{"formula": "aqueous half-reaction [MoOCl2(OH)(H2O)2] + e⁻ ⇌ [MoCl2(OH)3(H2O)]⁻", "xc": "ωB97M-V/SMD//B3LYP-D4 with no outer waters and a literature proton hydration energy", "remark": "this method missed its lab check; the method's mean absolute error on like measurements is 0.49 V", "standard reduction potential vs. SHE [V]": 0.03}
{"formula": "4H-silicon carbide", "case": "O(C) center, 4H, hexagonal carbon site, +2 charge state, defect density 1e20 cm⁻³, electron-phonon scattering neglected, isotropic average", "xc": "PBEsol (partly with r2SCAN force constants) + T-matrix and Boltzmann transport", "remark": "the same calculation in r2SCAN missed its lab check on dopants that give free carriers", "phonon thermal conductivity at 300 K with the defect's mass mismatch but unchanged force constants [W/(m K)]": 421}
{"formula": "amorphous In-Ga-Zn oxide (In:Ga:Zn = 2:2:1)", "case": "O atom (bonded to 4 In; to 3 In without the defect; 2.59 Å from the defect) at interstitial H (charge -1; as H on metal; nearest metals In at 1.8 Å, In at 2.0 Å, Ga at 2.8 Å, In at 3.1 Å and Zn at 3.2 Å)", "xc": "r²SCAN", "remark": "not checked against measurements; a learned potential made the glass; usually not the lowest form at this charge; without the cell's charged background, about 0.2 eV higher per unit of positive charge; with the core hole its sign may differ", "initial-state O 1s binding energy relative to the average for oxygen in the defect-free film [eV]": -0.25, "initial-state chemical shift of the O 1s XPS binding energy from the same atom's defect-free value [eV]": 0.04}
{"formula": "ordered Ge0.25Si0.75", "sg": "P-4m2", "case": "O(i) center, ordered alloy", "xc": "HSE", "shortest O–Si separation, defect charge 0 [Å]": 1.62}
{"formula": "displacement of one H2O from [Zn(H2O)6]²⁺(aq) by C3H5O3⁻(aq) to form [Zn(C3H5O3)(H2O)5]⁺(aq)", "case": "ligand, in any protonation state: L-lactate", "xc": "ωB97M-V/SMD//B3LYP-D4 with 12 explicit outer waters plus a DLPNO-CCSD(T) correction found without them", "remark": "the same calculation in ωB97M-V/SMD missed its lab check; the method's mean absolute error on like measurements is 2.3 log units", "binding constant expressed as log10 K at 25 °C": 4.3}
{"formula": "molybdenum (Mo)", "sg": "Im-3m", "case": "isobaric, 8 GPa hydrostatic pressure", "experiment": "Mo (bcc, Im-3m) at ambient pressure: a = 3.147 Å (powder, 298 K, filings annealed 1000 C for 3 h)", "xc": "GGA-PBEsol", "unit-cell edge length a [Å]": 3.102}
{"formula": "amorphous Si3N4 with 4.3 NH2 and 4.3 NH per 100 Å² of surface", "case": "reaction N-H* + RuCpEt(CO)2 → N-Ru(C5H5)(CO)2* + C2H6 (RuCpEt(CO)2 = dicarbonyl(cyclopentadienyl)(ethyl)ruthenium), supercell area 1.16 nm², p_gas = 10 Pa", "xc": "transition-state theory on rev-vdW-DF2//r2SCAN+rVV10", "remark": "this method missed its lab check on sticking probabilities; its edge-sharing tetrahedra may be unusually reactive; one patch of a glass that a learned potential made; the slab has a lower form; with estimated vibrations", "base-10 logarithm of the per-site net rate in s⁻¹ at 150 °C, assuming no competing reactions": -19.7, "base-10 logarithm of the per-site net rate in s⁻¹ at 250 °C, assuming no competing reactions": -16.5, "base-10 logarithm of the per-site net rate in s⁻¹ at 350 °C, assuming no competing reactions": -14.2, "base-10 logarithm of the per-site net rate in s⁻¹ at 450 °C, assuming no competing reactions": -12.6}
{"formula": "Ir(111) with its terrace covered by 1.0 O per nm²", "case": "etch step *IrO + *O → IrO2(g) (the Ir is an adatom, and takes O from the terrace), surface area of 1.02 nm² per cell", "xc": "r2SCAN+rVV10", "remark": "not checked against measurements; the open-shell product is less sure", "reaction energy including product desorption [eV]": 4.66, "desorption energy of the product molecule [eV]": 4.08}
{"formula": "diamond cubic silicon", "case": "(H(i) + Pt(Si)) complex, charge 0, spin 1/2, about Cs symmetry, nucleus: Si with 4 Si at 2.35 to 2.36 Å, 3.95 Å from the atom with the most spin, mean of 2 alike", "xc": "HSE", "Voronoi atomic spin population ρ [electrons]": 0.021, "Ns↑ − Ns↓ in the atom's PAW sphere [electrons]": 0.002, "spin-up minus spin-down p occupation in the atom's PAW sphere [electrons]": 0.009}
{"formula": "*W(OH) → *WO + *H on t-WSi2(112) (tetragonal phase, Si-terminated)", "xc": "harmonic transition-state theory on optB88-vdW//rev-vdW-DF2", "remark": "the same calculation in rev-vdW-DF2 missed its lab check on barriers; the barrier may be too low, as DFT didn't follow the whole path", "log₁₀ of the forward rate constant kf (s⁻¹) at 200 °C": 0.1, "log₁₀ of the forward rate constant kf (s⁻¹) at 300 °C": 2.2, "log₁₀ of the forward rate constant kf (s⁻¹) at 400 °C": 3.7, "log10(k_rev/s⁻¹) at 300 °C, per site at unit coverages": -2.1}
{"formula": "SiO2(101) (α-cristobalite, 4.9 NH2/nm²)", "case": "reaction N-H* + SiH3(NiPr2) → N-SiH3* + HNiPr2 (first ligand exchange), in-plane supercell area of 1.63 nm²", "xc": "rev-vdW-DF2//r2SCAN+rVV10", "remark": "not checked against measurements; the surface is metastable, as it has a lower form", "reactant adsorption energy (negative if bound) [eV]": -0.61, "E(separated products) − E(separated reactants) [eV]": -0.33, "reaction energy ΔE from non-interacting reactants to adsorbed products, desorption not included [eV]": -0.52, "desorption energy of the gaseous byproduct [eV]": 0.19}
{"formula": "junction of face-centered cubic copper (111) and hexagonal close-packed ruthenium (0001)", "case": "most stable of 3 small trial structures, stack order bottom-up, domain matching of 13:12 surface cells, strains within 1.4%, 16° in-plane rotation between close-packed directions, random site exchange of ~25% of atoms between the two interfacial planes", "xc": "LAK + Landauer transport", "remark": "the same calculation in r2SCAN missed its lab check on sharp joins of pure metals; the mixing is imposed, and needn't be stable", "areal resistance [fΩ m²]": 0.813, "average electron reflection coefficient, incident from the bottom Cu [%]": 42.0, "mean electron reflectivity seen from the upper Ru [%]": 62.8, "Landauer conductance divided by cross-sectional area [×10¹⁵ S/m²]": 0.6451}
{"formula": "a-InGaZnO4 with OH coverage of 6.9 nm⁻²", "case": "surface Ga atom (bonded to 3 O, and to F of the adsorbate; 1.4 Å below the adsorbate-free surface's top heavy atom) beside intact adsorbed BF3, adsorbed at a surface density of 0.86 × 10¹⁴ per cm²", "xc": "r2SCAN ΔSCF on r2SCAN+rVV10 geometries", "remark": "its lab check passed, but had no case like this; one small patch, and a learned potential made the glass; the surface is metastable, as it has a lower form; partly dissociated, with a bond stretched by over 18%; a bond of the surface opens", "gallium 2p3/2 core-electron binding energy shift (ΔCEBE) from the same level in the substrate [eV]": 1.05, "initial-state Ga 2p3/2 chemical shift referenced to the substrate signal [eV]": 0.47, "final-state (screening) contribution to the Ga 2p3/2 binding energy shift from the substrate line [eV]": 0.58}
{"formula": "rutile TiO2 with 2 Al for Ti and 1 O vacancy in 12 formula units", "case": "one quasi-random cell, stress-free, space group P1, the ideal rutile cell's axes a ≤ b", "xc": "r2SCAN+rVV10", "remark": "not checked against measurements; the cell is polar, so this may be a frozen ferroelectric's response; undoped rutile TiO2 comes out much too soft; includes local shifts around the defects", "point-charge polarization with formal ionic charges [μC/cm²]": 3.6}
{"formula": "zinc interstitial in amorphous TaC", "case": "inserted into the largest voids, then relaxed, average over sites", "xc": "r²SCAN", "remark": "this method missed its lab check; a learned potential made the glass; the glass settled further at some sites; other atoms move most in some hops; single hops understate the barrier to diffusion", "energy barrier of the most facile single hop [eV]": 1.63, "transition-state solution energy for the easiest hop, relative to bulk zinc [eV]": 1.92}
{"formula": "Ru2Si", "sg": "Pnma", "case": "Si(i) center", "xc": "r²SCAN", "remark": "a host atom left its site as it relaxed; may depend on the cell's size", "relaxation volume in a 192-site supercell [Å^3]": 18.2, "separation between the defect atom and its nearest Ru neighbour [Å]": 2.16, "net atomic charge of the Si defect atom from Bader analysis [e]": 1.49}
{"formula": "titanium disilicide (TiSi2)", "sg": "Fddd", "case": "suspended 0.95 nm diameter [100]-oriented nanowire, a shortest and c longest, Ti8Si16 per period, 24 atoms in total", "xc": "PBEsol on rescaled r2SCAN geometries", "remark": "this method missed its lab check on elements' work functions; partly reconstructed from the ideal cut", "work function Φ [eV]": 4.12}
{"formula": "gas-phase dissociation Ir(EtCp)(cod)⁺ → Ir(cod)⁺ + EtCp", "case": "cod: 1,5-cyclooctadiene", "xc": "ωB97M-V//ωB97X-D3(BJ)", "remark": "not checked against measurements", "dissociation energy (T = 0 K) [eV]": 4.40}
{"formula": "diffusion of the Sc vacancy along the coincidence interface of Al3Sc(111) with Si-terminated 3C-SiC(111)", "case": "matched at 4:13 surface cells, rotated by 13.9°, SiC strained by 4.1% and 4.1%", "xc": "GGA-PBEsol", "remark": "the same calculation in r2SCAN missed its lab check; an idealized interface", "migration barrier along [10-1] [eV]": 2.20, "migration barrier along [-12-1] [eV]": 2.20, "excess migration barrier over bulk for the easiest direction [eV]": -1.32, "migration barrier in the easiest direction minus the bulk's, plus the segregation energy [eV]": -1.73}
{"formula": "single gas-phase pair of neutral Ne and Ba atoms", "case": "lowest electronic state found, relative to the separated-atom limit", "xc": "scalar-relativistic Hartree-Fock", "remark": "not checked against measurements", "interatomic potential at 0.6 Å [eV]": 632.4, "interatomic potential at 0.7 Å [eV]": 392.6, "interatomic potential at 0.8 Å [eV]": 242.0, "interatomic potential at 0.9 Å [eV]": 150.0, "interatomic potential at 1 Å [eV]": 95.42, "interatomic potential at 1.1 Å [eV]": 62.99}
{"formula": "perovskite SrTiO3 with 2 Hf for Ti in 8 formula units", "case": "one quasi-random cell, stress-free, space group Cc, pseudocubic axes a ≤ b ≤ c", "xc": "r2SCAN+rVV10", "remark": "not checked against measurements; functionals give different space groups; the cell is polar, so this may be a frozen ferroelectric's response; omits the quantum motion that keeps real SrTiO3 non-polar; includes local shifts around the defects", "point-charge polarization with formal ionic charges [μC/cm²]": 13.8}
{"formula": "w-Al0.75Sc0.25N with 18.8% Hf and 6.25% compensating vacancies on the cation sublattice", "case": "σ = 0, single SQS configuration, Al24Sc12Hf9N48", "xc": "r2SCAN+rVV10", "average Born effective charge of Al perpendicular to the c axis [e]": 2.68, "mean c-axis Born effective charge of Al [e]": 3.00, "average Born effective charge of Hf perpendicular to the c axis [e]": 3.86, "mean c-axis Born effective charge of Hf [e]": 4.73, "average Born effective charge of Sc perpendicular to the c axis [e]": 3.10, "mean c-axis Born effective charge of Sc [e]": 3.58}
{"formula": "bare NiSi(010), in the setting Pnma, whose b is the shortest axis", "case": "C atom (bonded to 3 H and In; one of 2 alike) of intact adsorbed InMe3, coverage 0.89 per nm²", "xc": "RPBE ΔSCF on r2SCAN+rVV10 geometries", "remark": "not checked against measurements; the thin slab distorts; the surface is metastable, as it has a lower form; partly dissociated, with a bond stretched by over 18%; at best metastable, as a reacted form is lower", "C 1s core-electron binding energy shift (ΔCEBE) from C attached to 3 H and one In in gaseous Me3In, with the substrate's pre-adsorption work function φ added [eV]": -1.43}
{"formula": "amorphous SiN:H network in which H makes up 20% of the atoms (Si44N62H26 cell)", "case": "reaction Si-H + CH3OH → Si-OCH3 + H2 of one molecule with one Si-H bond, at one 1.47 Å bond picked as typical, with the attacked Si bonded to H at 1.47, N at 1.70, N at 1.73 and N at 1.78 Å, and the leaving H to 1 Si, before the molecule comes", "xc": "r2SCAN+rVV10", "remark": "the glass is a bond-switching model", "attacked-Si Bader charge [e]": 2.99, "net atomic charge of the leaving H from Bader analysis [e]": -0.66}